Simulation summary

[r²SCAN] Ba-Sr-Mg compound Ba2SrMg (P4/mmm): wavelength (dip in reflectance) = 510 nm, reflectance (dip in reflectance) = 43 %
[HSE] BePH (C2/m): calculated band gap = 2.27 eV
[r2SCAN shifted to the HSE06 gap] strontium yttrium copper selenide (SrYCuSe3) (Cmcm): refractive index at long wavelengths = 2.54, electronic permittivity = 6.47, refractive index at 589 nm = 2.75, birefringence at long wavelengths = 0.072, birefringence at 589 nm = 0.087, onset of direct absorption at 1 per μm = 2.62 eV
[r²SCAN] SrSi (Cmcm): bulk modulus = 45 GPa
[HSE] Na3S3Sb (P213): calculated least direct gap = 3.33 eV, calculated band gap with spin-orbit coupling = 3.17 eV, calculated least direct gap with spin-orbit coupling = 3.26 eV
[r²SCAN] yttrium zirconium sulfide (YZr4S8) (R-3m): energy of formation = -1.95 eV/atom
[r²SCAN] Sc4Ga3Al (Pmm2): plasma frequency = 3.15 eV, rms Fermi velocity = 3.37 ×10⁵ m/s, resistivity times mean free path = 17.9 ×10⁻¹⁶ Ω m², lowest plasma frequency = 2.43 eV, highest plasma frequency = 3.47 eV, resistivity times mean free path along best axis = 14.3 ×10⁻¹⁶ Ω m²
[r²SCAN] Y-Ru-Ir compound Y4RuIr3 (P4/mmm): energy of formation = -0.73 eV/atom